DFT results

compound	symmetry	case	theory	result
Ge$_4$AsP$_3$	I4mm, #107	-	PBEsol	formation energy 0.00 eV/atom
YGa$_4$ScN$_6$	P3m1, #156	-	LDA	hole mass (harmonic mean over directions) 0.576 m_e
NaMg$_2$AlTe$_4$	I$\bar{4}$2m, #121	-	PBEsol	hole mass (harmonic mean over directions) 0.433 m_e; shear modulus (Hill average) 8.82 GPa; Young's modulus (Hill average) 24.17 GPa; elastic constant C11 46.95 GPa; elastic constant C12 27.53 GPa
Ru$_4$RhAl$_5$	P4/mmm, #123	-	PET-OMat-S (machine-learned potential)	volume 13.6 Å³/atom
B19 VPt	Pmma	+1.5% uniaxial strain along [001]	PBEsol	lowest optical phonon at the zone centre (negative if imaginary) 94.19 cm⁻¹
YLaSi$_2$	Pmc2$_1$, #26	-	PBEsol	volume 23.0 Å³/atom
Ir4Ni	R-3m	-	HISS	calculated band gap 0.00 eV
AgBiF$_4$	I4$_1$/amd, #141	-	r2SCAN	lattice constant a 5.708 Å; lattice constant c 11.15 Å; density 7.183 g/cm³; mean distance to the nearest neighbour 2.404 Å